Calculated properties

At the r2SCAN level, barium titanium copper arsenide (BaTiCuAs₂) (I-4m2, tetragonal) shows a colour CIELAB (L*) of 66, a colour CIELAB (a*) of -1, a colour CIELAB (b*) of -4 and a colour CIELAB (C*) of 4.
At the HSE06 level, Ba₃Co₃(TeO₆)(PO₄)₂ (P321, trigonal) shows a calculated band gap of 4.22 eV.